* tetragonal Ag2Co2F7 (I4_1/amd): r²SCAN+U mean Bader basin volume V_Bader of Ag 17.7 Å3, mean Bader basin volume V_Bader of Co 8.5 Å3, mean Bader basin volume V_Bader of F 12.8 Å3